Simulation summary

Formula  Space group  Functional  Result
barium magnesium tungsten oxide (Ba3MgW2O9)  C2  r2SCAN+U shifted to the HSE06 gap  theoretical onset above band gap 0.76 eV; onset of direct absorption at 10 per μm 1.67 eV; direct absorption at 589 nm 0.31 per μm; efficiency of an ideal solar cell 0.5 μm thick by direct absorption 11.9 %
YHfNi2 intermetallic  P4/mmm  DFT-r2SCAN  electrons per atom (filled shells, Y 4d) 2.2; band centre from the Fermi level (filled shells, Y 4d) -2.04 eV; electrons per atom (filled shells, Hf 5d) 3.2; band centre from the Fermi level (filled shells, Hf 5d) -2.69 eV; electrons per atom (filled shells, Ni 3d) 8.8; band centre from the Fermi level (filled shells, Ni 3d) -2.08 eV